Simulation summary

[DFT-r2SCAN] CdP₂Si (Pmc2₁): formation energy = -0.24 eV/atom; vs experimental value: CdP2Si (I-42d): formation enthalpy -108.8 kJ/mol, or -0.2819 eV/atom
[vdW-DF3-opt2] AgAuHg₂O₄ (P1̄): formation energy = -0.30 eV/atom
[DFT-r2SCAN] F₃OTa (I4̄): formation energy = -3.37 eV/atom
[DFT-r2SCAN] CuInCr4Se8 (F-43m): formation energy = -0.79 eV/atom
[DFT-r2SCAN] V3BC (C2/m): formation energy = -0.67 eV/atom
[DFT-r2SCAN] H₅Li₄Rh (I4/mmm): formation energy = -0.40 eV/atom
[r2SCAN+rVV10] I₆PtSn (R3̄): formation energy = -0.24 eV/atom
[r2SCAN+rVV10] Bi₅TiTm₃ (P6₃/mcm): formation energy = -0.68 eV/atom